Calculated properties

[HSE06] ordered ZnS₀.₂Te₀.₈ (No. 44), (100) slab, 4.2 Å thick film: surface energy per unit area = 0.21 J/m²
[GGA-PBEsol] AlZnRhIr (No. 216), (110) slab, 8.4 Å thick film: surface energy per unit area = 2.29 J/m²
[r²SCAN] GaNi₂Y₂ (No. 71), (100) slab, 8.3 Å thick film: surface energy per unit area = 1.45 J/m²
[HSE06] Cd₃PbSe₂Te₂ (No. 38), (010) slab, 10.1 Å thick film: surface energy per unit area = 0.13 J/m²
[rMS-RPBEl] RbGaP (C2/m), (010) surface, 9.9 Å film (remark: doubtful: it includes the strain energy of another functional's geometry): surface energy per unit area = 0.22 J/m²
[HSE06] ordered Ti₂CS₀.₅Se₀.₅ (No. 187), (11-20) slab, 6.4 Å thick film (remark: doubtful: it includes the strain energy of another functional's geometry): surface energy per unit area = 2.19 J/m²
[MS0] HgNa₂K₂As₂ (No. 166), (11-20) slab, 13.3 Å thick film (remark: doubtful: it includes the strain energy of another functional's geometry): surface energy per unit area = 0.28 J/m²
[PET-OMat-S (machine-learned potential)] BaRhCu2 (R3m), (11-20) surface, 6.4 Å film: surface energy per unit area = 0.88 J/m²
[r²SCAN+rVV10] ZrMgN₂ (No. 141), (110) slab, 4.7 Å thick film: surface energy per unit area = 3.28 J/m²
[r²SCAN] Nb2PdSi2 (P4/mbm), (100) surface, 12.8 Å film: surface energy per unit area = 2.46 J/m²
[r²SCAN] Na2LiCoH6 (P-3m1), (11-20) surface, 7.5 Å film: surface energy per unit area = 0.47 J/m²
[r²SCAN] Sc₄YMg (No. 123), (110) slab, 9.4 Å thick film: surface energy per unit area = 1.11 J/m²